MgLaCuP2 in P3m1 by DFT-PBEsol → energy of formation -0.92 eV per atom
NaLiBe2P2 in P-3m1 by DFT-PBEsol → energy of formation -0.50 eV per atom
MgB2SiO6 in R-3 by vdW-DF-cx (remark: doubtful: it includes the strain energy of another functional's geometry) → energy of formation -2.81 eV per atom
In3LiBa in No. 119 by DFT-PBEsol → energy of formation -0.41 eV per atom
Cs4CdHgBr2 in Amm2 by DFT-PBEsol → energy of formation -0.98 eV per atom
Rb2Na2ZrS3Se in P1 by DFT-r2SCAN → energy of formation -1.54 eV per atom
Al7AgY2 in No. 115 by PET-MAD-S 1.6 (machine-learned potential) → energy of formation -0.32 eV per atom
Ca4H6BrCl in No. 12 by DFT-r2SCAN → energy of formation -1.15 eV per atom
Ga2Ag2Mg2SeS5 in No. 1 by DFT-HSE06 → energy of formation -0.92 eV per atom
Li2NaS9 in No. 44 by DFT-PBEsol → energy of formation -0.46 eV per atom
TlRbI2 in No. 160 by DFT (LDA) → energy of formation -1.27 eV per atom
La3AuGa2 in P4/mmm by DFT (LDA) → energy of formation -0.61 eV per atom
Hg2Pb5S6Se in No. 44 by DFT-r2SCAN → energy of formation -0.37 eV per atom
InGa5NPBi4 in Pmm2 by DFT-r2SCAN → energy of formation -0.04 eV per atom
AlHfSi in No. 43 by optB88-vdW → energy of formation -0.32 eV per atom
SnTiLi4O6 in No. 12 by WC → energy of formation -2.33 eV per atom
Ga5FeSc in No. 123 by DFT-PBEsol → energy of formation -0.44 eV per atom
Ag4Rb2KCsTe4 in No. 107 by DFT-r2SCAN → energy of formation -0.74 eV per atom
Pb4BeSSe4 in No. 160 by DFT-r2SCAN → energy of formation -0.50 eV per atom
Ag4LaSi2 in No. 139 by DFT-HSE06 → energy of formation 0.01 eV per atom
AlGaIn2Sb2P2 in No. 1 by DFT-r2SCAN → energy of formation -0.34 eV per atom
C4Nb5Mo3 in No. 8 by DFT-PBEsol → energy of formation -0.43 eV per atom
ZnCd2MgSO3 in No. 6 by rMS-RPBEl (remark: doubtful: it includes the strain energy of another functional's geometry) → energy of formation -1.21 eV per atom
Al7As4Sb3 in No. 160 by DFT-PBEsol → energy of formation -0.26 eV per atom